Simulation summary

ilmenite-type LiNbO3 [R-3], Pb substituting for Li, 1 in 8 | LDA | total magnetic moment per cell: 0.941 Bohr magnetons | largest on-site spin moment: 0.275 Bohr magnetons
MnRbSb [P4/nmm], Mg<sub>Mn</sub> center, ε<sub>biaxial</sub> = -1.5%, strain plane (001) in the ordered-cell basis, doping level 1/8 | SCAN | total magnetic moment per cell: 5 Bohr magnetons | largest on-site spin moment: 4.147 Bohr magnetons
Ga8Se5S3 [P3m1], Fe substituting for Ga (site 7 of 8), 1 in 24 | LDA (remark: doubtful: the moment doesn't fit the electron count, so bands are partly filled on this k-mesh) | total magnetic moment per cell: 4.077 Bohr magnetons | largest on-site spin moment: 3.247 Bohr magnetons
Sr2Ca2SiGe [Pmn21], Sc substituting for Ca (next to 1 Ge and 3 Si), 1 in 8 | AM05 (remark: doubtful) | total magnetic moment per cell: 0.334 Bohr magnetons | largest on-site spin moment: 0.089 Bohr magnetons
Li6CaCl8 [Fm-3m], Cd substituting for Li, 1 in 12 | optB88-vdW (remark: doubtful) | total magnetic moment per cell: 0.102 Bohr magnetons | largest on-site spin moment: 0.053 Bohr magnetons
AlCo [P4/mmm], Vac<sub>Co</sub><sup>×</sup> center, -0.5% biaxial strain in the (001) plane, 32-atom supercell | PBE | total magnetic moment per cell: 0.711 Bohr magnetons | largest on-site spin moment: 0.098 Bohr magnetons
Zn<sub>2</sub>HgS<sub>2</sub>Se [P3m1], Au<sub>Hg</sub> center (next to 1 S and 3 Se), 1 in every 6 substituted | LDA (remark: doubtful) | total magnetic moment per cell: 0.092 Bohr magnetons | largest on-site spin moment: 0.008 Bohr magnetons
GeSi<sub>5</sub>N<sub>8</sub> [Pm], Vac<sub>N</sub><sup>×</sup> center (site 4 of 8), periodic cell with 28 atoms | PBEsol (remark: doubtful) | total magnetic moment per cell: 0.458 Bohr magnetons | largest on-site spin moment: 0.031 Bohr magnetons